DFT results

DFT-r2SCAN run on cubic Nb₆MnRh (#200) finished: per-atom electron population of the occupied Nb(4d) states = 4.2, centre of gravity of the occupied Nb 4d states with respect to the Fermi energy = -2.11 eV, per-atom electron population of the occupied Mn(3d) states = 5.5, centre of gravity of the occupied Mn 3d states with respect to the Fermi energy = -2.54 eV, per-atom electron population of the occupied Rh(4d) states = 8.1, centre of gravity of the occupied Rh 4d states with respect to the Fermi energy = -3.26 eV
DFT-r2SCAN run on tetragonal Sc₄HfAl₅ (#123) finished: per-atom electron population of the occupied Sc(3d) states = 1.9, centre of gravity of the occupied Sc 3d states with respect to the Fermi energy = -1.63 eV, per-atom electron population of the occupied Hf(5d) states = 3.2, centre of gravity of the occupied Hf 5d states with respect to the Fermi energy = -2.06 eV, per-atom electron population of the occupied Al(3p) states = 2.4, centre of gravity of the occupied Al 3p states with respect to the Fermi energy = -2.61 eV
DFT-r2SCAN run on SmNi2B2 (C2/c) finished: per-atom electron population of the occupied Sm(5d) states = 2.2, centre of gravity of the occupied Sm 5d states with respect to the Fermi energy = -3.04 eV, per-atom electron population of the occupied Ni(3d) states = 8.7, centre of gravity of the occupied Ni 3d states with respect to the Fermi energy = -2.62 eV, per-atom electron population of the occupied B(2p) states = 2.7, centre of gravity of the occupied B 2p states with respect to the Fermi energy = -3.95 eV
r2SCAN+U run on triclinic LiTi₈O₁₆ (#1) finished: per-atom electron population of the occupied Ti(3d) states = 1.9, occupied Ti 3d band center relative to the valence band maximum = -5.67 eV, per-atom electron population of the occupied O(2p) states = 4.9, occupied O 2p band center relative to the valence band maximum = -4.99 eV